GaBNP (#156), at 4 GPa by DFT (PBEsol) (remark: without LO-TO splitting) -> highest Γ-point phonon frequency 906 cm^-1
Fe6Co4MnNi (C2/m) by DFT-LDA -> density of states within about 0.4 eV of the Fermi energy 1.119 states/eV per atom, spin polarization near the Fermi level -30.83 %, maximum local spin moment 2.608 μ_B
ordered In0.5Ga2.5BSb4 (#160), -3% uniaxial strain along [11-20] by r²SCAN+D3(BJ)-ATM+SOC -> atomic volume 26.1 Å³ per atom
TlSbF4 (#5), +1% biaxial strain in the (001) plane by DFT (PBEsol) (remark: doubtful: it relaxed to a cell whose proportions differ from the given one's by over 8%; without LO-TO splitting) -> highest Γ-point phonon frequency 478 cm^-1
Sr3Ca5N4F4 (Cm) by SOGGA11 -> formation enthalpy -1.66 eV per atom
Cd4Te3Se (P-43m) by SCAN -> electron band mass 0.08 m_0
Cd3GeN (#221) by MS2 -> calculated electronic band gap 0.00 eV
ZrSi2CGe2 (#44), -3% biaxial strain in the (100) plane by DFT (PBEsol) -> density of states within about 0.2 eV of the Fermi energy 0.335 states/eV per atom, half-trace of the in-plane stress tensor (compression negative) -5.409 GPa
MgAl2TiO6 (R3), -3.6% uniaxial strain along [0001], other dimensions held by DFT (PBEsol) -> strain energy E_s 13.23 meV/atom, uniaxial stress (+ tensile, − compressive) -12.85 GPa
BaCaAgBi (F-43m) by MACE-MPA-0 (machine-learned potential) -> speed of sound (longitudinal, polycrystalline) 2.469 km s⁻¹, speed of sound (shear waves, polycrystal) 1.253 km s⁻¹, elastic-constant Debye temperature T_D 129.5 K
ordered Al0.5In0.5P0.25As0.75 (#12) by BEEF-vdW -> density of states within about 0.4 eV of the Fermi energy 0.443 states/eV per atom, formation energy referenced to the C2/m phases of In4PAs3 and Al4PAs3 29.11 meV/atom
ordered YIn0.5Ga0.5 (#38) by r2SCAN meta-GGA -> atomic volume 26.1 Å³ per atom
BaNiZnBr6 (#149) by WC -> lowest Γ-point phonon frequency excluding acoustic modes (imaginary reported as negative) 32.01 cm^-1
Ti3In (#223) by DFT-LDA -> density of states within about 0.2 eV of the Fermi energy 1.260 states/eV per atom
NiZrO3 (#148), +0.5% biaxial strain in the (10-10) plane by MACE-MPA-0 (machine-learned potential) -> strain energy E_s 0.429 meV/atom, half-trace of the in-plane stress tensor (compression negative) 1.155 GPa
ordered BiAsS0.5Te2.5 (#160) by rVV10 -> formation enthalpy -0.13 eV per atom